Calculated properties

Ni2CuSn (space group P4/mmm), constrained to the Pd2CuSn lattice / HSE06 / calculated band gap: 0.0 eV
NiAlF6 (space group R-3) / HSE06 (remark: doubtful: the run may have ended in a false, metastable or unconverged electronic or spin state) / calculated band gap: 2.3 eV